Simulation summary

DFT (r2SCAN) predicts that Zr₄GaGe₃ (zirconium gallium germanide) (space group Pm) has an occupation n_4d per Zr atom of 3.1, an occupied Zr 4d band center relative to the Fermi level of -2.07 eV, an occupation n_4s per Ga atom of 1.1, an occupied Ga 4s band center relative to the Fermi level of -6.93 eV, an occupation n_4p per Ga atom of 2.3 and an occupied Ga 4p band center relative to the Fermi level of -2.93 eV.
DFT (r2SCAN) predicts that CaZrAs₂ (calcium zirconium arsenide) (space group R3̄m) has an interband ε2 at 0.5 eV of 1.4, an interband ε2 at 0.75 eV of 0.46, an interband ε2 at 1 eV of 10, an interband ε2 at 1.25 eV of 23, an interband ε2 at 1.5 eV of 20 and an interband ε2 at 2 eV of 14.
DFT (r2SCAN) gives intermetallic La₄NiPd₃ (space group Pmm2) a K0 of 68 GPa.
r2SCAN+rVV10 predicts that ordered Sr₀.₇₅Ca₀.₂₅Br₂ (space group R3̄m) has an average QTAIM charge of Sr of 1.59 e, an average QTAIM charge of Ca of 1.58 e and an average QTAIM charge of Br of -0.79 e.
r2SCAN+rVV10 gives Ba₂AgP (barium silver phosphide) (space group R3̄m) an avg. Bader vol. (Ba) of 30.7 Å3, an avg. Bader vol. (Ag) of 46.5 Å3 and an avg. Bader vol. (P) of 43.0 Å3.
DFT (r2SCAN) predicts that intermetallic TaCo₃Ga₂ (space group P3̄m1) has an interband ε2 at 3 eV of 26 and an interband ε2 at 5 eV of 12.
r2SCAN+rVV10 gives NbTe4Br (space group C2/c) a computed lowest direct bandgap including spin-orbit interaction of 0.55 eV.
DFT (r2SCAN) gives intermetallic Fe₅Ni₂ (space group I4/mmm) (remark: elastically unstable) a mass per unit volume of 8.21 g cm⁻³.
r2SCAN shifted to the HSE06 gap predicts that FeGeOTe (space group P212121) has a refractive index in the long-wavelength limit of 5.21, an optical dielectric constant of 27.2, a refractive index at a wavelength of 589 nm of 3.08, a static electronic birefringence of 1.548, a birefringence Δn at 589 nm of 0.287 and a photon energy at which the direct absorption coefficient reaches 1 μm⁻¹ of 0.23 eV.
r2SCAN+rVV10 predicts that KSr₂ScCl₈ (potassium strontium scandium chloride) (space group P2/m) has a Sc–Cl nearest-neighbor distance of 2.48 Å, a Sr–Cl nearest-neighbor distance of 2.82 Å and a K–Cl nearest-neighbor distance of 2.92 Å.
DFT (r2SCAN) gives Ta₄CoSi (tantalum cobalt silicide) (space group I422) a second-order elastic constant C11 of 364 GPa, a second-order elastic constant C12 of 179 GPa, a second-order elastic constant C13 of 147 GPa, a second-order elastic constant C33 of 378 GPa, a second-order elastic constant C44 of 116 GPa and a second-order elastic constant C66 of 127 GPa.
r2SCAN+rVV10 gives C₁₀H₁₄N₂O₈P₂Zn₂ (space group P2₁/c) an in-plane me* of 6.9 m₀, an electron DOS effective mass of 11 m₀, an effective conduction band density of states (300 K) of 9e+20 cm⁻³, an energy separation between the two lowest conduction bands of 0.00 eV, a hole DOS effective mass of 22 m₀ and a NV (300 K) of 2.5e+21 cm⁻³.